First-principles data

compound & system & method & remark & relative energy with respect to the ferroelectric Pca2_1 film [meV per formula unit] \\
\hline
orthorhombic HfO$_{2}$ (space group Pbca, antipolar) & in-plane lattice fixed to the polar phase's (001) plane at 0% biaxial strain, most stable orientation of this phase & DFT (LDA) & not checked against measurements & -17.9 \\
P42/nmc-phase ZrO$_{2}$ whose cation sites are 6.25% Y and whose O sites are 1.56% vacant, the vacancies compensating the dopant & epitaxial constraint: polar phase (111), biaxial strain +1%, orientation of lowest energy for this phase, 1 SQS, Zr$_{30}$Y$_{2}$O$_{63}$ & r²SCAN+rVV10 & this method missed its lab check & -1.4 \\